Computed values

La4Pd2Sn5 (space group C2/m), Y_La center (15-fold site), 1 in 12 by BEEF-vdW (remark: doubtful: it includes the strain energy of another functional's geometry) -> substitution energy E_sub 0.39 eV
Sc2Co3Al (space group R-3m), Cd_Al center, 1 in 4 by BLYP (remark: doubtful: it includes the strain energy of another functional's geometry) -> substitution energy E_sub 2.04 eV